Relaxed structures from a DFT study of the N vacancy at the perfect basal screw dislocation in AlN (P63mc)

They can include metastable forms and reference structures, such as a clean host or a free molecule. Learned potentials proposed many of the starting structures, and made any amorphous part.

The defect in the dipole's cell (Al288N287, net moment 1 μB), relaxed in r2SCAN:
575
Lattice="16.2484 -14.9327 1.5532 16.1962 14.9327 -1.5536 0 0 12.4276" pbc="T T T"
N 22.729 7.166 -0.671
Al 10.138 7.75 -0.581
Al 20.937 7.768 -0.493
N 20.939 9.666 -0.463
N 20.934 4.702 -0.41
Al 11.945 5.276 -0.385
N 11.934 7.17 -0.43
N 17.329 7.18 -0.376
Al 15.534 7.765 -0.36
N 15.536 9.66 -0.352
Al 11.946 10.229 -0.425
Al 17.329 10.255 -0.353
N 15.54 4.687 -0.291
Al 17.33 5.285 -0.31
N 17.326 12.151 -0.279
N 11.928 2.188 -0.171
N 17.325 2.199 -0.154
Al 15.533 2.79 -0.15
Al 15.534 12.739 -0.245
N 15.565 -0.296 0.101
N 20.992 -0.297 0.053
Al 11.96 0.286 0.149
Al 17.352 0.301 0.064
N 3.773 2.201 0.191
Al 29.049 2.789 0.199
N 11.963 -2.801 0.35
Al 15.561 -2.195 0.253
N 10.201 -0.31 0.345
Al 20.977 -2.195 0.368
N 25.414 2.158 0.386
Al 10.177 -2.196 0.496
Al 7.441 2.789 0.525
N 10.161 -5.275 0.62
N 7.439 4.684 0.591
Al 25.439 5.254 0.606
Al 22.76 -4.689 0.666
N 22.748 -2.792 0.678
Al 6.536 -4.673 0.924
N 23.655 4.65 0.938
Al 23.644 7.76 0.858
N 26.398 -5.289 0.961
N 6.522 -2.774 0.958
Al 23.654 2.727 0.995
Al 9.226 5.265 0.961
N 9.219 7.163 0.957
Al 26.433 -2.217 1.145
N 20.026 7.182 1.074
Al 12.841 7.755 1.134
N 12.847 9.645 1.134
Al 20.028 10.252 1.11
N 28.213 -2.817 1.236
Al 4.732 -2.199 1.173
N 9.178 2.184 1.233
N 12.849 4.682 1.194
N 18.237 4.692 1.246
Al 14.64 5.276 1.249
Al 20.028 5.288 1.151
N 14.636 7.171 1.194
Al 18.231 7.769 1.169
N 18.232 9.664 1.189
Al 14.638 10.245 1.206
Al 6.48 0.324 1.308
N 20.026 2.199 1.303
N 14.645 12.139 1.295
Al 18.227 12.739 1.283
N 4.72 -0.302 1.379
N 26.517 -0.344 1.363
N 14.629 2.193 1.419
Al 12.84 2.788 1.367
Al 18.234 2.792 1.372
N 31.781 -0.295 1.457
Al 1.121 0.302 1.473
Al 28.234 0.292 1.466
N 18.293 -0.288 1.627
Al 14.656 0.293 1.635
Al 20.099 0.31 1.6
N 14.645 -12.737 1.685
Al 18.24 -12.134 1.708
N 12.878 -0.304 1.717
N 18.255 -10.236 1.847
N 14.661 -2.79 1.823
Al 18.268 -2.188 1.815
N 28.162 2.192 1.753
Al 4.682 2.807 1.787
N 12.865 -10.249 1.922
Al 14.658 -9.654 1.858
Al 20.047 -9.641 1.936
N 14.655 -7.758 1.917
Al 18.255 -7.162 1.933
N 18.261 -5.266 1.916
Al 14.659 -4.686 1.91
N 20.055 -2.778 1.921
Al 12.869 -2.201 1.874
Al 9.222 0.27 1.891
N 6.436 2.176 1.945
Al 26.376 2.782 1.935
N 20.049 -7.748 2.023
Al 12.859 -7.174 1.986
N 12.866 -5.28 1.994
Al 20.056 -4.676 1.994
N 9.237 -2.78 2.095
N 23.92 -0.373 2.136
N 26.374 4.675 2.117
Al 6.505 5.268 2.135
N 9.238 -7.772 2.168
N 23.687 -5.283 2.232
Al 9.248 -4.68 2.187
Al 23.732 -2.2 2.246
Al 23.673 -7.18 2.254
N 22.73 7.165 2.433
N 7.455 -5.268 2.451
Al 25.488 -4.712 2.509
Al 7.455 -2.19 2.499
Al 22.735 5.26 2.501
Al 10.138 7.747 2.531
N 25.502 -2.837 2.631
N 10.156 4.678 2.56
Al 20.937 7.765 2.611
N 20.939 9.664 2.644
N 3.822 -2.784 2.727
N 7.503 -0.295 2.712
N 22.681 2.172 2.662
N 20.935 4.7 2.703
Al 11.944 5.274 2.722
N 11.934 7.166 2.679
N 17.329 7.178 2.729
Al 15.534 7.764 2.747
Al 11.942 10.23 2.682
Al 29.104 -2.205 2.821
Al 10.151 2.792 2.775
Al 20.923 2.802 2.827
N 15.54 4.686 2.816
Al 17.331 5.282 2.793
N 15.537 9.658 2.758
Al 17.33 10.253 2.753
N 17.328 12.149 2.829
Al 25.503 0.241 2.919
N 11.927 2.187 2.934
N 17.325 2.197 2.946
Al 15.537 12.737 2.866
N 2.026 -0.294 3.001
N 29.128 -0.308 2.998
Al 3.808 0.311 2.983
Al 30.895 0.297 3.041
Al 15.533 2.788 2.953
N 17.342 -12.733 3.238
N 15.572 -0.296 3.2
N 20.976 -0.304 3.226
Al 17.363 0.299 3.155
Al 15.553 -12.14 3.254
Al 11.959 0.286 3.253
Al 22.742 0.321 3.289
N 3.775 2.201 3.299
Al 29.07 2.794 3.314
N 15.561 -10.243 3.397
Al 17.353 -9.647 3.408
N 17.358 -2.781 3.376
Al 15.565 -2.195 3.356
N 20.956 -10.228 3.489
Al 11.964 -9.657 3.504
N 11.953 -7.759 3.549
N 17.353 -7.752 3.478
Al 15.558 -7.166 3.469
N 15.563 -5.271 3.464
Al 17.357 -4.677 3.458
N 11.963 -2.801 3.455
Al 20.978 -2.203 3.476
N 10.201 -0.31 3.45
N 25.427 2.176 3.481
Al 20.96 -7.166 3.594
N 20.967 -5.269 3.567
Al 11.96 -4.694 3.554
Al 10.177 -2.196 3.602
Al 7.441 2.788 3.633
Al 10.156 -7.174 3.703
N 10.163 -5.274 3.724
N 7.439 4.683 3.699
Al 25.451 5.272 3.711
N 22.753 -7.766 3.781
Al 22.765 -4.683 3.759
N 22.754 -2.795 3.753
Al 6.536 -4.673 4.03
N 23.663 4.686 4.048
Al 23.645 7.765 3.962
N 26.397 -5.295 4.079
N 6.522 -2.774 4.064
Al 23.675 2.789 4.093
Al 9.226 5.266 4.069
N 9.216 7.163 4.066
Al 26.418 -2.213 4.225
N 20.023 7.186 4.179
Al 12.838 7.758 4.241
N 12.843 9.65 4.243
Al 20.026 10.254 4.215
N 28.203 -2.812 4.343
Al 4.732 -2.199 4.281
N 9.178 2.184 4.341
N 12.846 4.683 4.301
Al 20.021 5.293 4.253
N 14.633 7.173 4.3
Al 18.228 7.771 4.274
N 18.231 9.666 4.297
Al 14.634 10.247 4.313
N 26.469 -0.331 4.436
Al 6.48 0.324 4.416
N 19.998 2.202 4.417
N 18.229 4.697 4.354
Al 14.637 5.278 4.354
N 14.636 12.143 4.402
Al 18.227 12.74 4.391
N 4.719 -0.302 4.487
N 14.625 2.192 4.521
Al 12.837 2.788 4.473
Al 18.216 2.798 4.477
N 31.79 -0.297 4.577
Al 1.126 0.303 4.586
Al 28.209 0.289 4.566
N 18.256 -0.293 4.74
Al 14.652 0.292 4.734
Al 20.039 0.311 4.72
N 14.662 -12.735 4.797
Al 18.242 -12.134 4.815
N 12.874 -0.305 4.82
N 14.661 -2.79 4.926
Al 18.259 -2.193 4.921
N 28.162 2.193 4.856
Al 4.682 2.808 4.895
N 12.874 -10.243 5.032
N 18.256 -10.235 4.954
Al 14.665 -9.652 4.967
Al 20.048 -9.64 5.043
N 14.658 -7.756 5.024
Al 18.255 -7.162 5.039
N 18.26 -5.267 5.022
Al 14.66 -4.686 5.016
N 20.049 -2.781 5.029
Al 12.868 -2.201 4.978
Al 9.222 0.27 4.998
Al 26.38 2.793 5.024
N 20.049 -7.747 5.131
Al 12.862 -7.17 5.093
N 12.867 -5.277 5.101
Al 20.056 -4.678 5.1
N 23.761 -0.307 5.098
N 6.436 2.176 5.053
N 9.238 -2.779 5.201
N 26.379 4.685 5.223
Al 6.506 5.272 5.243
N 9.243 -7.76 5.274
N 23.682 -5.274 5.339
Al 9.249 -4.679 5.293
Al 23.689 -2.189 5.31
Al 23.672 -7.174 5.361
N 22.726 7.182 5.538
N 7.455 -5.265 5.556
Al 25.476 -4.69 5.61
Al 7.456 -2.19 5.606
Al 22.726 5.285 5.604
Al 10.133 7.759 5.634
N 25.466 -2.794 5.725
N 22.656 2.194 5.75
N 10.155 4.679 5.668
Al 20.932 7.774 5.716
N 20.938 9.67 5.75
N 3.821 -2.783 5.834
N 7.504 -0.295 5.819
N 20.927 4.715 5.808
Al 11.942 5.278 5.83
N 11.929 7.173 5.786
N 17.324 7.183 5.835
Al 11.933 10.24 5.786
Al 29.093 -2.2 5.925
Al 10.151 2.793 5.883
Al 20.897 2.82 5.928
N 15.532 4.689 5.922
Al 17.322 5.289 5.897
Al 15.53 7.768 5.853
N 15.533 9.663 5.865
Al 17.326 10.256 5.86
N 17.321 12.152 5.936
Al 25.443 0.265 5.953
N 11.928 2.187 6.042
Al 15.528 12.74 5.973
N 2.026 -0.294 6.114
N 29.106 -0.305 6.104
Al 3.808 0.311 6.092
Al 30.88 0.297 6.148
N 17.305 2.2 6.05
Al 15.519 2.792 6.058
N 17.347 -12.732 6.348
N 15.547 -0.299 6.305
N 20.933 -0.292 6.336
Al 17.325 0.302 6.257
Al 15.559 -12.139 6.366
Al 11.959 0.285 6.36
Al 22.685 0.353 6.391
N 3.775 2.202 6.407
Al 29.064 2.794 6.42
N 15.565 -10.242 6.507
Al 17.356 -9.646 6.516
N 17.35 -2.786 6.482
Al 15.558 -2.197 6.463
N 20.956 -10.226 6.597
Al 11.969 -9.651 6.612
N 17.354 -7.751 6.585
Al 15.558 -7.166 6.578
N 15.561 -5.272 6.572
Al 17.355 -4.681 6.565
N 11.964 -2.799 6.562
Al 20.956 -2.196 6.586
N 10.201 -0.31 6.557
N 25.396 2.189 6.557
N 11.955 -7.754 6.656
Al 20.96 -7.164 6.701
N 20.966 -5.267 6.674
Al 11.962 -4.691 6.661
Al 10.178 -2.196 6.709
Al 7.442 2.79 6.74
Al 10.159 -7.166 6.81
N 10.164 -5.269 6.831
N 7.439 4.685 6.806
Al 25.45 5.285 6.812
N 22.754 -7.76 6.889
Al 22.758 -4.67 6.861
N 22.741 -2.771 6.851
Al 6.536 -4.672 7.136
N 23.659 4.713 7.141
Al 23.643 7.769 7.07
N 26.386 -5.277 7.18
N 6.523 -2.773 7.171
Al 23.654 2.828 7.162
Al 9.224 5.271 7.174
N 9.213 7.172 7.17
Al 26.397 -2.191 7.32
N 20.018 7.198 7.285
Al 12.835 7.765 7.347
N 12.836 9.659 7.348
Al 20.025 10.255 7.322
N 28.181 -2.8 7.447
Al 4.732 -2.199 7.387
N 9.178 2.184 7.448
N 12.845 4.685 7.408
Al 20.008 5.309 7.355
N 14.63 7.177 7.408
Al 18.223 7.777 7.381
N 18.229 9.67 7.403
Al 14.629 10.252 7.42
N 26.413 -0.305 7.51
Al 6.481 0.325 7.522
N 19.965 2.215 7.513
N 18.219 4.705 7.457
Al 14.635 5.281 7.463
N 14.622 12.149 7.509
Al 18.226 12.741 7.496
N 4.721 -0.301 7.594
N 14.624 2.194 7.633
Al 12.836 2.79 7.582
Al 18.19 2.809 7.579
N 31.773 -0.295 7.687
Al 1.116 0.302 7.694
Al 28.171 0.294 7.66
N 18.206 -0.298 7.835
Al 14.648 0.293 7.846
Al 19.961 0.325 7.799
N 14.656 -12.735 7.904
Al 18.242 -12.133 7.925
N 12.871 -0.304 7.93
N 14.66 -2.79 8.036
Al 18.247 -2.197 8.028
N 28.141 2.195 7.955
Al 4.683 2.809 8.002
N 12.873 -10.244 8.141
N 18.257 -10.234 8.064
Al 14.665 -9.652 8.075
N 14.658 -7.756 8.132
Al 18.253 -7.162 8.148
N 18.256 -5.268 8.131
Al 14.659 -4.686 8.124
N 20.039 -2.789 8.135
Al 12.867 -2.2 8.087
N 23.715 -0.282 8.148
Al 9.223 0.27 8.105
Al 26.36 2.798 8.112
Al 20.048 -9.637 8.151
N 20.05 -7.742 8.239
Al 12.862 -7.17 8.202
N 12.866 -5.277 8.209
Al 20.052 -4.68 8.206
N 6.437 2.177 8.16
N 9.239 -2.778 8.309
N 26.369 4.685 8.323
Al 6.505 5.274 8.348
N 9.242 -7.751 8.379
N 23.674 -5.253 8.447
Al 9.249 -4.679 8.401
Al 23.674 -2.169 8.412
Al 23.669 -7.161 8.467
N 22.724 7.182 8.646
N 7.455 -5.262 8.664
Al 25.47 -4.675 8.714
Al 7.456 -2.19 8.713
Al 22.72 5.284 8.709
Al 10.132 7.762 8.738
N 25.451 -2.772 8.827
N 22.617 2.27 8.774
N 10.155 4.681 8.773
Al 20.93 7.773 8.825
N 3.821 -2.782 8.941
N 7.504 -0.295 8.926
N 20.91 4.738 8.909
Al 11.942 5.279 8.936
N 11.928 7.175 8.892
N 17.326 7.185 8.944
N 20.936 9.67 8.857
Al 11.93 10.247 8.894
Al 29.075 -2.195 9.03
Al 25.399 0.296 9.044
Al 10.151 2.794 8.99
Al 20.86 2.858 9.011
N 15.535 4.69 9.03
Al 17.324 5.291 9.009
Al 15.531 7.77 8.96
N 15.534 9.664 8.968
Al 17.327 10.257 8.966
N 17.323 12.152 9.041
Al 15.53 12.741 9.075
N 2.026 -0.294 9.216
N 29.058 -0.299 9.212
Al 3.807 0.311 9.197
N 11.927 2.188 9.151
N 17.311 2.201 9.166
Al 15.522 2.792 9.17
Al 30.852 0.295 9.257
Al 22.525 0.45 9.311
N 15.549 -0.298 9.419
N 20.837 -0.302 9.37
Al 17.327 0.302 9.377
N 17.341 -12.732 9.455
Al 15.552 -12.142 9.475
Al 11.959 0.286 9.47
N 3.774 2.202 9.512
Al 29.045 2.784 9.527
N 15.562 -10.244 9.615
Al 17.353 -9.647 9.624
N 17.35 -2.783 9.594
Al 15.556 -2.196 9.573
N 25.373 2.191 9.647
N 20.957 -10.225 9.704
Al 11.964 -9.655 9.718
N 17.352 -7.752 9.694
Al 15.557 -7.167 9.686
N 15.56 -5.272 9.68
Al 17.354 -4.68 9.674
N 11.964 -2.8 9.671
Al 20.944 -2.187 9.687
N 10.201 -0.31 9.666
N 11.953 -7.758 9.763
Al 20.962 -7.157 9.809
N 20.973 -5.253 9.783
Al 11.96 -4.692 9.77
Al 10.178 -2.196 9.817
Al 7.441 2.79 9.846
Al 10.157 -7.169 9.92
N 10.163 -5.271 9.941
N 7.439 4.686 9.911
Al 25.44 5.268 9.921
N 22.753 -7.757 9.993
Al 22.763 -4.652 9.977
N 22.759 -2.719 9.987
Al 6.535 -4.673 10.244
Al 23.633 2.795 10.245
N 23.649 4.69 10.243
Al 23.641 7.763 10.179
N 26.384 -5.271 10.282
N 6.522 -2.773 10.278
Al 9.225 5.27 10.28
N 9.214 7.171 10.275
Al 26.374 -2.186 10.434
N 20.021 7.195 10.399
N 12.842 9.654 10.447
Al 20.026 10.254 10.431
Al 4.732 -2.199 10.494
N 12.848 4.684 10.514
Al 20.017 5.306 10.475
N 14.633 7.175 10.514
Al 12.838 7.762 10.451
Al 18.226 7.775 10.491
N 18.23 9.669 10.51
Al 14.634 10.25 10.525
N 28.166 -2.787 10.557
Al 6.481 0.325 10.629
N 9.178 2.185 10.555
N 19.999 2.211 10.622
N 18.229 4.701 10.567
Al 14.638 5.279 10.571
N 14.634 12.145 10.612
Al 18.226 12.74 10.602
N 4.721 -0.301 10.7
N 26.295 -0.296 10.661
N 14.627 2.194 10.743
Al 12.839 2.789 10.69
Al 18.212 2.803 10.693
N 31.776 -0.295 10.779
Al 1.117 0.302 10.794
Al 28.12 0.283 10.783
Al 20.004 0.317 10.916
N 14.641 -12.738 11.01
Al 18.241 -12.134 11.031
N 12.875 -0.304 11.039
N 18.236 -0.294 10.954
Al 14.652 0.294 10.959
N 14.66 -2.79 11.146
Al 18.253 -2.194 11.139
N 28.122 2.183 11.065
Al 4.682 2.808 11.107
N 12.864 -10.252 11.248
N 18.256 -10.235 11.17
Al 14.657 -9.656 11.182
N 14.654 -7.759 11.239
N 18.258 -5.266 11.237
Al 14.658 -4.686 11.232
N 20.046 -2.78 11.246
Al 12.868 -2.2 11.196
Al 9.223 0.271 11.212
Al 26.336 2.761 11.235
Al 20.048 -9.638 11.256
N 20.049 -7.743 11.343
Al 12.859 -7.173 11.31
Al 18.253 -7.161 11.254
N 12.865 -5.279 11.317
Al 20.053 -4.676 11.317
N 6.437 2.177 11.266
N 9.238 -2.779 11.416
N 26.356 4.66 11.434
N 9.239 -7.763 11.487
Al 9.248 -4.68 11.509
Al 6.505 5.271 11.454
Al 23.67 -7.167 11.572
N 23.679 -5.257 11.552
Al 23.697 -2.232 11.609
N 7.454 -5.266 11.772
Al 25.479 -4.696 11.83
Al 7.455 -2.19 11.82
Al 22.735 5.261 11.825
N 22.7 2.209 11.907
N 10.156 4.68 11.879
N 3.821 -2.783 12.048
N 25.473 -2.79 11.955
N 7.504 -0.295 12.033
Al 29.09 -2.199 12.135
Al 22.737 0.308 12.07
Al 10.152 2.793 12.096
Al 20.918 2.808 12.132
N 2.025 -0.294 12.32
N 29.091 -0.302 12.293
Al 3.807 0.31 12.303
Al 30.871 0.296 12.349
Al 25.445 0.239 12.394
N 17.339 -12.733 12.559
Al 15.549 -12.141 12.576
N 15.561 -10.244 12.719
Al 17.352 -9.647 12.729
N 17.355 -2.781 12.703
N 20.956 -10.226 12.809
Al 11.951 -9.663 12.825
N 17.353 -7.752 12.8
Al 15.557 -7.167 12.791
N 15.562 -5.272 12.787
Al 17.356 -4.678 12.782
N 11.947 -7.764 12.87
Al 20.958 -7.166 12.915
N 20.966 -5.269 12.889
Al 11.959 -4.694 12.876
Al 10.153 -7.175 13.027
N 22.753 -7.761 13.098
